r²SCAN+rVV10 run on B2 LiTl(110)/hexagonal Ru(10-11) junction finished: W_sep = 2.77 J/m², d_min (film–substrate) = 2.55 Å, contact potential difference = -1.26 eV
r²SCAN+rVV10 run on cubic CoGa(110)/body-centered cubic W(110) junction finished: W_sep = 4.56 J/m², d_min (film–substrate) = 2.57 Å, contact potential difference = -0.0158 eV
r²SCAN+rVV10 run on hexagonal Hf(10-11)/monoclinic As2Se3(010) junction (remark: this method failed a lab check: work of separation) finished: W_sep = 3.22 J/m²
r²SCAN+rVV10 run on rhombohedral NaBiO3(0001)/tetragonal NiF2(101) junction finished: W_sep = 0.423 J/m², d_min (film–substrate) = 2.27 Å, interface dipole = -0.800 eV
r²SCAN+rVV10 run on P-6m2 MoP(0001) on Cm ScAl3N4(010) [wurtzite (11-20)] (remark: this method failed a lab check: work of separation) finished: W_sep = 3.20 J/m²
r²SCAN+rVV10 run on CsCl-type TbMg(110)/α-Ti3SiC2(0001) junction, fit 2 finished: W_sep = 3.50 J/m², d_min (film–substrate) = 2.73 Å, contact potential difference = -1.05 eV
r²SCAN+rVV10 run on half-Heusler YPtSb(100)/cubic NaF(100) junction finished: W_sep = 0.369 J/m², d_min (film–substrate) = 2.35 Å, interface dipole = 1.93 eV
r²SCAN+rVV10 run on P6/mmm VB2(10-11) on R-3m RbErS2(10-14) (remark: this method failed a lab check: work of separation) finished: W_sep = 0.971 J/m²
r²SCAN+rVV10 run on R3m BaTiO3(11-20) on P42/nmc HfO2(100) finished: W_sep = 1.73 J/m², d_min (film–substrate) = 1.92 Å, interface dipole = -0.0101 eV
r²SCAN+rVV10 run on cubic SiGe(110)/hexagonal AlN(11-20) junction finished: W_sep = 1.95 J/m², d_min (film–substrate) = 1.79 Å, interface dipole = 1.42 eV
r²SCAN+rVV10 run on orthorhombic TiP2S6(110)/scheelite ZrGeO4(001) junction finished: W_sep = 0.341 J/m², d_min (film–substrate) = 1.75 Å, interface dipole = 0.647 eV
r²SCAN+rVV10 run on orthorhombic PtGe(101)/cubic BAs(110) junction (remark: this method failed a lab check: work of separation) finished: W_sep = 1.92 J/m²
r²SCAN+rVV10 run on monoclinic V2O5(001)/chalcopyrite-type ZnSnSb2(101) junction finished: W_sep = 0.704 J/m², d_min (film–substrate) = 1.89 Å, interface dipole = 2.56 eV
r²SCAN+rVV10 run on olivine-type BeAl2O4(100)/hexagonal MoS2(0001) junction finished: W_sep = 0.616 J/m², d_min (film–substrate) = 2.46 Å, interface dipole = 0.584 eV
r²SCAN+rVV10 run on CuZn(110) on a BaO-terminated BaTiO3(001) substrate (remark: this method failed a lab check: a work of adhesion's change between two substrates) finished: W_sep = 0.660 J/m², metal–substrate work of adhesion W_a (not exceeding 2σ_metal) = 0.658 J/m², Young's contact angle = 126 °
r²SCAN+rVV10 run on trigonal Ni2In3(01-11)/cubic TiN(100) junction finished: W_sep = 1.66 J/m², d_min (film–substrate) = 1.93 Å, contact potential difference = 1.44 eV